Relaxed structures from a DFT study of these cases:
- an O vacancy with 2 Al in place of 2 Hf beside it near the interface of amorphous HfO2 on amorphous In2O3
- an O vacancy near the interface of amorphous HfO2 on amorphous In2O3

They can include metastable forms and reference structures, such as a clean host or a free molecule. Learned potentials proposed many of the starting structures, and made any amorphous part.

A periodic cell (Al2Hf38In52O157, charge +2), relaxed in HSE06:
249
Lattice="11 0 0 0 11 0 0 0 26.2338" pbc="T T T"
O 10.839 9.505 0.012
Hf 7.676 8.134 0.24
O 9.481 7.164 0.266
O 5.75 9.439 0.284
O 10.96 4.546 0.427
Hf 5.593 5.496 0.352
O 3.875 6.431 0.478
In 9.786 0.242 0.619
O 1.021 0.86 0.552
In 1.771 5.668 0.587
O 7.706 0.872 0.718
O 2.692 3.676 0.962
O 2.697 9.74 1.076
In 4.13 8.297 1.315
In 5.714 0.335 1.395
In 0.748 2.889 1.404
O 3.777 1.294 1.593
O 6.573 7.054 1.607
O 8.64 9.345 1.673
O 9.899 1.951 1.909
In 10.737 8.33 1.895
In 7.942 2.835 2.04
O 1.539 7.25 2.046
O 5.576 4.6 2.121
In 2.111 0.171 2.458
O 6.117 2.01 2.631
In 4.213 3.067 2.706
O 1.032 4.764 2.9
O 8.273 4.646 3.129
O 0.234 10.149 3.077
O 1.357 1.959 3.278
O 4.221 7.575 3.295
O 5.676 10.212 3.254
In 6.549 5.928 3.439
In 7.52 9.226 3.369
In 10.184 5.322 3.62
O 10.074 7.418 3.717
In 2.38 6.442 3.769
In 10.305 1.433 3.948
O 8.275 1.966 4.084
O 3.507 4.521 4.163
O 7.233 7.571 4.463
O 2.704 10.557 4.497
In 6.367 0.957 4.56
O 4.362 2.03 4.648
In 1.607 3.595 4.653
O 10.457 3.423 4.785
In 4.253 9.057 4.79
In 0.835 9.565 5.029
O 7.943 10.431 4.971
O 2.273 8.015 5.278
In 8.281 3.627 5.396
O 6.407 5.044 5.399
O 1.319 5.557 5.58
In 9.003 7.507 5.623
O 10.778 0.452 5.7
O 9.26 5.481 5.696
In 4.807 3.734 5.814
In 3.249 0.872 6.122
O 5.146 10.734 6.122
O 6.709 2.445 6.168
O 1.867 2.52 6.421
O 4.717 7.94 6.532
O 10.412 8.859 6.451
In 9.085 10.538 6.664
In 10.814 4.857 6.986
In 2.642 6.679 6.976
In 6.04 6.355 7.12
O 4.216 5.212 7.245
O 7.639 7.841 7.215
O 4.262 2.343 7.472
O 9.739 3.053 7.486
In 0.41 1.553 7.566
O 1.985 10.871 7.626
In 6.08 1.359 7.795
In 5.819 9.351 7.753
O 7.502 10.778 8.021
O 1.593 4.937 8.168
O 10.226 6.415 8.26
O 10.257 0.022 8.409
In 2.997 3.55 8.567
O 7.311 5.207 8.629
O 1.803 7.614 8.609
In 0.511 9.214 8.598
In 8.459 7.096 9.004
O 5.778 7.686 9.042
O 4.855 10.91 8.955
In 8.741 3.43 9.338
O 1.574 2.107 9.416
O 6.694 2.421 9.501
In 2.782 0.259 9.591
In 0.739 6.01 9.737
O 9.689 8.79 9.711
In 8.855 10.783 10.019
O 10.403 4.378 10.086
In 6.038 4.524 10.128
O 4.077 4.223 10.196
O 1.503 9.857 10.433
O 9.408 1.785 10.633
In 5.785 0.797 10.735
O 6.992 10.031 10.765
In 6.037 8.1 10.979
In 0.422 2.881 11.131
O 8.01 7.194 11.095
O 3.82 1.035 11.21
O 7.718 4.135 11.311
O 1.629 4.729 11.492
O 0.535 7.161 11.492
O 5.594 6.026 11.825
In 9.758 8.247 11.812
In 3.573 5.001 12.106
In 1.98 8.648 12.083
O 9.304 10.282 12.164
O 6.826 1.139 12.437
In 8.389 2.497 12.456
In 7.784 5.69 12.639
O 3.48 7.339 12.558
O 1.084 1.645 12.831
O 10.227 3.683 12.869
O 5.75 8.781 12.905
In 0.275 5.515 12.994
In 3.227 1.299 13.172
O 4.218 3.179 13.199
O 2.702 10.211 13.242
In 7.365 10.254 13.176
O 9.492 6.672 13.327
In 10.898 10.927 13.47
Al 5.075 7.032 13.558
O 0.106 8.879 13.56
O 9.411 1.538 14.042
O 7.165 3.411 14.194
O 4.041 5.594 14.228
O 6.59 6.133 14.212
O 1.407 4.182 14.294
Hf 0.131 2.659 14.648
In 4.118 9.533 14.553
O 8.329 8.911 14.708
Hf 5.226 3.924 14.785
O 4.336 0.537 14.943
O 0.716 6.562 14.931
O 7.236 0.321 15.038
Hf 10.097 7.802 15.101
O 5.226 7.942 15.195
O 0.559 0.632 15.298
Hf 2.373 5.454 15.518
Hf 8.004 2.157 15.606
O 9.621 3.636 15.667
O 3.468 3.655 15.93
O 2.589 8.674 15.907
O 8.851 6.423 16.081
Hf 6.776 6.92 16.128
O 5.873 2.518 16.321
O 3.018 7.362 16.364
Hf 8.082 10.098 16.433
Al 4.967 0.971 16.541
O 5.648 5.24 16.491
O 9.209 0.812 16.678
O 0.825 2.592 16.67
O 9.915 9.05 16.777
Hf 0.15 0.794 17.334
Hf 9.225 4.778 17.253
O 7.061 8.519 17.288
O 6.147 10.911 17.338
O 1.844 5.078 17.4
O 7.968 3.242 17.496
O 3.546 1.083 17.608
Hf 2.533 3.103 17.668
Hf 2.151 8.377 17.892
Hf 6.192 4.027 17.977
O 0.454 7.327 18.05
O 1.121 10.117 18.132
O 7.458 5.701 18.18
O 4.382 3.402 18.575
O 10.531 4.471 18.711
O 8.445 10.19 18.727
O 1.487 1.665 18.946
Hf 10.058 8.7 18.916
O 10.071 1.522 19.044
Hf 6.447 9.781 18.99
Hf 1.077 5.769 19.338
O 2.876 6.741 19.29
O 3.344 9.231 19.255
Hf 2.949 0.264 19.457
O 5.789 7.979 19.483
O 2.106 3.949 19.644
O 8.918 7.349 19.756
O 5.01 10.954 19.863
Hf 0.169 2.922 20.1
O 6.092 4.489 20.06
Hf 7.087 6.454 20.158
Hf 8.906 0.582 20.413
O 10.393 9.995 20.399
Hf 4.104 3.64 20.548
O 0.371 7.57 20.534
O 7.196 1.841 20.603
Hf 3.991 7.72 20.568
O 3.569 1.728 20.856
O 7.173 10.269 20.994
O 0.21 4.956 21.126
O 8.404 5.192 21.209
O 1.888 10.758 21.235
O 9.553 2.493 21.319
O 5.402 6.627 21.454
Hf 5.678 0.795 21.586
Hf 7.433 3.541 21.807
Hf 9.831 6.586 21.843
Hf 0.786 9.155 21.8
O 3.192 4.791 21.898
O 1.044 2.501 21.96
O 7.764 7.583 21.99
O 2.708 8.114 22.03
O 5.364 2.867 22.13
O 9.236 0.176 22.393
O 9.948 8.546 22.665
O 4.233 10.945 22.713
Hf 2.462 1.108 22.803
Hf 7.997 9.577 22.867
Hf 1.288 4.474 22.952
O 6.413 4.831 23.148
O 0.659 6.512 23.077
Hf 10.197 1.811 23.27
Hf 6.4 6.843 23.357
O 6.747 0.338 23.5
O 8.177 2.808 23.497
Hf 4.39 4.451 23.605
O 6.085 8.878 23.558
O 0.788 0.609 23.793
O 2.982 2.868 23.762
O 9.257 6.261 23.89
O 4.482 6.495 23.9
O 1.088 9.044 23.864
O 10.744 3.689 23.965
Hf 2.54 7.327 24.015
O 2.465 5.239 24.435
Hf 4.974 10.316 24.53
Hf 10.408 7.89 24.712
O 3.122 0.498 24.842
O 8.503 9.003 24.788
O 3.443 8.955 24.92
O 9.346 1.166 25.021
Hf 7.417 1.799 25.1
In 9.414 4.733 25.322
O 6.827 6.598 25.362
O 4.987 3.91 25.472
Hf 1.714 10.204 25.53
O 5.477 1.12 25.584
O 1.184 7.264 25.58
In 3.572 2.28 25.867
O 7.843 3.61 26.198

A periodic cell (Al2Hf38In52O157, charge +1, net moment 1 μB), relaxed in HSE06:
249
Lattice="11 0 0 0 11 0 0 0 26.2338" pbc="T T T"
O 10.842 9.519 0.018
Hf 7.675 8.148 0.235
Hf 5.593 5.503 0.341
O 9.482 7.185 0.285
O 5.751 9.453 0.286
O 10.948 4.557 0.431
O 3.873 6.431 0.491
In 9.779 0.248 0.621
O 1.022 0.872 0.554
In 1.769 5.673 0.579
O 7.699 0.885 0.718
O 2.685 3.683 0.97
O 2.696 9.74 1.085
In 4.141 8.305 1.307
In 5.708 0.349 1.391
In 0.739 2.899 1.403
O 3.769 1.302 1.591
O 6.562 7.081 1.61
O 8.64 9.367 1.664
O 9.893 1.962 1.905
In 10.734 8.334 1.889
In 7.934 2.853 2.03
O 5.582 4.613 2.115
O 1.53 7.247 2.051
In 2.102 0.181 2.45
O 6.109 2.025 2.623
In 4.206 3.085 2.69
O 1.025 4.763 2.898
O 8.263 4.665 3.14
O 0.228 10.151 3.07
O 5.671 10.219 3.239
O 1.345 1.964 3.28
O 4.226 7.576 3.288
In 6.525 5.959 3.434
In 7.517 9.235 3.352
In 10.185 5.332 3.619
O 10.074 7.424 3.717
In 2.381 6.452 3.769
In 10.292 1.446 3.945
O 8.268 1.988 4.066
O 3.505 4.539 4.15
In 6.364 0.968 4.542
O 7.239 7.59 4.463
O 2.7 10.564 4.478
O 4.346 2.05 4.625
In 1.607 3.601 4.646
O 10.45 3.434 4.786
In 4.255 9.072 4.77
O 7.965 10.457 4.926
In 0.838 9.574 5.017
O 2.272 8.024 5.279
In 8.258 3.665 5.354
O 6.4 5.071 5.387
O 1.325 5.561 5.578
In 9.006 7.511 5.618
O 10.78 0.458 5.688
O 9.269 5.487 5.711
In 4.807 3.75 5.793
In 3.248 0.884 6.096
O 6.702 2.473 6.135
O 5.141 10.748 6.076
O 1.862 2.537 6.422
O 10.42 8.864 6.443
O 4.736 7.949 6.486
In 9.085 10.543 6.639
In 10.833 4.84 6.987
In 2.651 6.688 6.979
In 6.044 6.364 7.135
O 4.22 5.216 7.235
O 7.669 7.832 7.233
O 4.269 2.347 7.435
O 9.775 3.039 7.503
In 0.41 1.541 7.566
O 1.981 10.881 7.589
In 5.822 9.361 7.729
In 6.088 1.369 7.759
O 7.477 10.779 7.928
O 1.616 4.956 8.168
O 10.305 6.428 8.244
O 10.244 0.005 8.396
In 2.998 3.544 8.533
O 7.334 5.191 8.602
O 1.844 7.628 8.632
In 0.509 9.199 8.564
O 4.838 10.93 8.898
In 8.535 7.052 8.983
O 5.674 7.662 8.961
O 1.587 2.104 9.408
In 8.779 3.391 9.355
O 6.732 2.375 9.474
In 2.801 0.289 9.552
O 9.739 8.764 9.732
In 0.779 6.007 9.765
In 8.889 10.746 10.044
O 10.44 4.374 10.074
In 6.059 4.458 10.087
O 4.098 4.074 10.185
O 1.505 9.896 10.369
O 9.46 1.748 10.639
O 6.999 9.984 10.585
In 5.814 0.735 10.695
In 6.085 8.012 10.872
O 8.063 7.122 11.042
O 3.854 0.931 11.231
In 0.45 2.882 11.151
O 7.761 4.06 11.277
O 1.658 4.742 11.496
O 0.583 7.187 11.53
O 5.635 5.902 11.678
In 9.762 8.209 11.852
In 2.103 8.652 11.899
In 3.627 4.945 12.074
O 9.254 10.238 12.194
O 3.594 7.362 12.339
O 6.855 1.056 12.403
In 8.41 2.44 12.456
In 7.775 5.629 12.601
O 1.126 1.637 12.837
O 5.925 8.647 12.774
O 10.259 3.665 12.861
In 0.301 5.502 13.037
In 3.271 1.281 13.176
O 4.261 3.175 13.235
O 2.582 10.17 13.227
In 7.321 10.178 13.21
O 9.471 6.615 13.336
Al 5.041 7.117 13.479
In 10.949 10.901 13.487
O 10.919 8.87 13.666
O 9.444 1.52 14.04
O 6.487 6.1 14.113
O 7.206 3.427 14.155
O 3.995 5.662 14.155
O 1.423 4.186 14.331
Hf 0.159 2.659 14.664
Hf 5.282 4.044 14.771
In 3.756 9.524 14.798
O 4.309 0.508 14.944
O 8.102 8.68 14.875
O 7.287 0.275 15.023
O 0.7 6.556 14.96
O 5.152 8.056 15.067
Hf 10.086 7.756 15.167
O 0.578 0.627 15.312
Hf 8.02 2.156 15.592
Hf 2.403 5.523 15.58
O 9.628 3.602 15.681
Hf 6.812 7.117 15.928
O 3.543 3.781 15.983
O 2.182 9.177 16.039
O 8.816 6.378 16.118
O 5.874 2.544 16.254
Al 4.97 1.001 16.524
O 5.833 5.328 16.477
O 3.082 7.243 16.49
Hf 8.055 10.099 16.489
O 9.212 0.802 16.684
O 0.855 2.568 16.678
O 9.871 9.047 16.795
Hf 0.154 0.767 17.346
Hf 9.216 4.75 17.29
O 6.963 8.527 17.322
O 1.767 5.037 17.423
O 6.163 10.961 17.352
O 7.948 3.204 17.479
O 3.551 1.085 17.602
Hf 2.545 3.118 17.669
Hf 2.142 8.344 17.838
Hf 6.211 4.066 17.973
O 0.418 7.294 18.053
O 0.996 10.081 18.276
O 7.583 5.582 18.362
O 4.403 3.412 18.575
O 10.52 4.427 18.748
O 8.425 10.181 18.746
O 1.492 1.655 18.949
Hf 10.1 8.73 18.942
Hf 6.42 9.793 19.013
O 10.071 1.503 19.056
O 3.351 9.218 19.214
Hf 1.073 5.761 19.336
O 2.88 6.687 19.343
Hf 2.934 0.247 19.452
O 5.809 7.989 19.541
O 2.112 3.93 19.655
O 8.951 7.369 19.823
O 4.99 10.957 19.878
Hf 0.171 2.908 20.097
O 6.064 4.492 20.101
Hf 7.107 6.46 20.184
Hf 8.895 0.587 20.433
Hf 4.097 3.647 20.546
O 0.391 7.6 20.544
O 10.349 10.007 20.47
O 7.182 1.851 20.624
Hf 3.985 7.722 20.562
O 3.574 1.727 20.861
O 7.155 10.282 21.013
O 0.211 4.969 21.137
O 1.893 10.763 21.241
O 9.555 2.488 21.324
O 8.398 5.205 21.274
O 5.388 6.629 21.486
Hf 5.659 0.809 21.593
Hf 7.409 3.555 21.82
Hf 9.836 6.609 21.838
Hf 0.788 9.167 21.813
O 3.182 4.783 21.919
O 1.044 2.507 21.974
O 7.762 7.603 22.023
O 2.724 8.13 22.046
O 5.347 2.872 22.16
O 9.204 0.198 22.425
O 9.951 8.558 22.689
O 4.226 10.945 22.724
Hf 2.458 1.114 22.805
Hf 7.991 9.583 22.879
Hf 1.282 4.486 22.952
O 0.667 6.53 23.081
O 6.404 4.832 23.183
Hf 10.197 1.819 23.271
Hf 6.383 6.849 23.357
O 6.735 0.349 23.52
O 8.175 2.823 23.506
Hf 4.381 4.45 23.613
O 6.086 8.884 23.588
O 0.782 0.606 23.789
O 2.976 2.866 23.785
O 9.272 6.276 23.91
O 4.475 6.492 23.936
O 1.095 9.05 23.875
O 10.743 3.694 23.973
Hf 2.541 7.332 24.017
O 2.45 5.243 24.45
Hf 4.97 10.326 24.537
Hf 10.41 7.898 24.718
O 3.115 0.497 24.849
O 8.51 9.027 24.803
O 3.446 8.955 24.937
O 9.346 1.188 25.033
Hf 7.412 1.802 25.095
In 9.407 4.729 25.312
O 6.833 6.607 25.368
O 4.973 3.914 25.487
Hf 1.716 10.201 25.536
O 5.466 1.134 25.591
O 1.185 7.28 25.591
In 3.558 2.284 25.868
O 7.83 3.626 26.201

A periodic cell (Al2Hf38In52O157), relaxed in HSE06:
249
Lattice="11 0 0 0 11 0 0 0 26.2338" pbc="T T T"
O 10.783 9.512 0.044
Hf 7.659 8.151 0.223
O 9.456 7.173 0.272
O 5.738 9.458 0.295
O 0.007 4.536 0.385
Hf 5.63 5.46 0.353
In 1.803 5.685 0.467
O 3.916 6.406 0.507
In 9.765 0.277 0.617
O 0.982 0.817 0.658
O 7.668 0.926 0.742
O 2.701 3.68 1.006
O 2.701 9.653 1.139
In 5.697 0.331 1.425
In 4.213 8.268 1.36
In 0.747 2.908 1.462
O 3.754 1.272 1.628
O 6.558 7.073 1.625
O 8.596 9.354 1.676
O 9.87 1.978 1.941
In 10.694 8.287 1.899
O 1.464 7.141 2.038
In 7.905 2.845 2.069
O 5.598 4.566 2.133
In 2.089 0.13 2.486
O 6.102 1.984 2.686
In 4.204 3.047 2.718
O 0.981 4.662 2.934
O 8.299 4.686 3.014
O 0.224 10.07 3.09
O 1.329 1.91 3.327
O 4.199 7.541 3.336
O 5.648 10.172 3.258
In 6.586 5.876 3.448
In 7.479 9.167 3.36
In 10.166 5.277 3.661
In 2.36 6.395 3.747
O 10.023 7.382 3.735
In 10.27 1.436 3.97
O 8.248 2.005 4.147
O 3.501 4.481 4.169
O 7.179 7.538 4.495
O 2.683 10.514 4.517
In 6.348 0.904 4.603
O 4.343 1.978 4.664
In 1.609 3.551 4.68
O 10.458 3.389 4.879
In 4.245 9.008 4.853
O 7.949 10.413 4.925
In 0.815 9.523 5.034
O 2.257 7.978 5.272
O 6.432 4.954 5.414
In 8.291 3.534 5.594
O 1.294 5.537 5.551
In 8.969 7.462 5.637
O 10.746 0.411 5.693
O 9.229 5.434 5.707
In 4.823 3.656 5.816
In 3.241 0.807 6.139
O 5.119 10.644 6.138
O 6.687 2.341 6.263
O 1.858 2.483 6.454
O 10.381 8.821 6.457
O 4.675 7.874 6.619
In 9.047 10.503 6.647
In 10.806 4.795 6.97
In 2.639 6.658 6.956
O 4.191 5.134 7.204
In 6.019 6.256 7.153
O 7.623 7.747 7.228
O 4.249 2.265 7.473
O 9.676 2.978 7.466
In 0.395 1.479 7.558
O 1.928 10.823 7.607
In 6.024 1.271 7.899
In 5.807 9.226 7.924
O 7.452 10.696 7.986
O 1.611 4.924 8.099
O 10.173 6.305 8.281
O 10.186 10.99 8.401
In 3.007 3.531 8.516
O 7.353 4.97 8.591
O 1.746 7.6 8.563
In 0.445 9.193 8.57
In 8.386 6.949 9.024
O 4.74 10.826 8.961
O 5.851 7.423 9.059
O 1.632 2.056 9.398
In 8.828 3.293 9.401
In 2.761 0.245 9.594
O 6.618 2.152 9.704
In 0.75 5.956 9.68
O 9.622 8.74 9.689
O 10.583 4.165 9.963
In 8.679 10.635 9.996
O 4.128 4.092 10.137
In 6.124 4.296 10.153
O 6.771 9.734 10.426
O 1.448 9.88 10.383
O 9.277 1.564 10.668
In 5.728 0.46 10.876
O 8.036 7 11.108
In 5.998 7.796 11.068
In 0.63 2.873 11.167
O 7.893 4.016 11.278
O 3.785 0.791 11.389
O 1.769 4.771 11.42
O 0.454 7.092 11.372
O 5.814 5.718 11.748
O 3.656 7.398 11.745
In 9.653 8.183 11.771
In 3.735 5.191 11.934
In 1.885 8.588 11.91
O 8.789 10.068 12.283
In 8.2 2.3 12.391
O 6.649 0.854 12.695
O 1.407 1.86 12.839
O 10.34 3.64 12.791
In 7.819 5.546 12.784
In 0.352 5.455 12.892
O 5.791 8.588 13.01
O 0.176 9.016 13.147
In 3.493 1.811 13.153
O 4.466 3.602 13.196
O 9.558 6.678 13.361
Al 4.252 7.835 13.418
O 3.051 9.1 13.631
In 10.278 10.819 13.626
In 7.043 10.068 13.796
O 9.308 1.625 13.996
O 7.283 3.592 14.042
O 4.101 6.178 14.107
O 1.48 4.26 14.376
O 1.083 6.716 14.394
Hf 0.26 2.722 14.541
O 6.892 6.137 14.57
O 4.099 0.667 14.819
Hf 5.449 4.507 14.785
Hf 10.521 7.868 14.924
O 9.226 9.531 14.942
O 0.684 0.587 14.991
In 2.391 10.372 15.086
Hf 2.524 5.774 15.518
O 6.955 0.593 15.641
Hf 8.069 2.427 15.635
O 9.742 3.818 15.611
O 6.872 8.942 15.681
O 0.961 8.857 15.816
O 3.658 4.116 15.851
O 5.979 2.871 16.208
O 9.239 6.723 16.208
Al 5.175 1.073 16.275
Hf 7.188 7.1 16.353
O 3.23 7.504 16.398
O 9.43 1.121 16.483
O 0.988 2.55 16.511
O 5.721 5.619 16.621
Hf 8.413 10.329 16.685
O 2.135 10.574 17.19
O 3.807 1.665 17.286
Hf 9.443 4.886 17.267
O 1.731 5.239 17.305
Hf 0.303 0.8 17.371
Hf 2.617 3.312 17.51
O 8.077 3.421 17.472
Hf 2.006 8.44 17.52
O 10.309 9.966 17.556
O 5.215 10.751 17.687
Hf 6.25 4.249 17.924
O 8.036 8.669 17.945
O 0.364 7.338 18.056
O 7.66 5.817 18.173
O 4.38 3.889 18.482
O 7.877 0.129 18.574
O 10.627 4.418 18.743
Hf 3.412 0.304 18.813
O 1.704 1.592 18.832
O 10.255 1.49 19.044
Hf 9.953 8.525 18.989
Hf 6.422 9.794 19.018
O 5.808 7.876 19.145
O 2.737 9.353 19.207
Hf 1.176 5.857 19.37
O 2.908 6.804 19.359
O 2.145 3.944 19.57
O 8.915 7.198 20.009
Hf 0.312 2.893 20.086
O 6.128 4.558 20.084
Hf 7.018 6.514 20.239
O 4.11 1.667 20.276
O 10.203 9.952 20.319
O 4.806 10.218 20.261
Hf 8.876 0.704 20.357
Hf 3.951 8.111 20.419
Hf 4.138 3.677 20.451
O 0.327 7.548 20.533
O 7.136 1.867 20.716
O 7.204 10.268 20.956
O 0.263 4.953 21.136
O 9.623 2.483 21.275
O 8.367 5.168 21.307
O 5.332 6.944 21.406
O 1.654 10.899 21.486
Hf 5.608 0.742 21.562
Hf 9.818 6.551 21.85
Hf 0.75 9.205 21.761
Hf 7.32 3.588 21.852
O 3.155 4.703 21.9
O 1.14 2.54 21.974
O 2.674 8.209 21.976
O 7.704 7.603 22.064
O 5.242 2.897 22.169
O 9.21 0.201 22.383
O 9.916 8.554 22.662
O 4.151 0.156 22.803
Hf 7.995 9.607 22.852
Hf 2.282 1.085 22.971
Hf 1.269 4.485 22.962
O 6.304 4.929 23.088
O 0.667 6.553 23.076
Hf 10.107 1.834 23.286
Hf 6.246 6.951 23.344
O 6.694 0.402 23.489
O 8.127 2.858 23.514
Hf 4.325 4.435 23.586
O 6.042 8.974 23.569
O 4.367 6.511 23.838
O 1.045 9.13 23.841
O 2.916 2.884 23.875
O 10.688 3.718 23.93
O 9.292 6.285 23.942
Hf 2.495 7.385 23.927
O 0.659 0.74 24.026
O 2.407 5.282 24.474
Hf 4.916 10.379 24.541
Hf 10.385 7.928 24.688
O 8.483 9.04 24.791
O 3.429 8.971 24.886
O 3.04 0.469 24.975
O 9.245 1.196 25.036
Hf 7.345 1.849 25.11
In 9.412 4.754 25.344
O 6.755 6.65 25.343
O 4.993 3.912 25.46
O 5.431 1.142 25.622
O 1.203 7.396 25.576
Hf 1.692 10.112 25.623
In 3.539 2.291 25.897
O 7.793 3.674 26.209
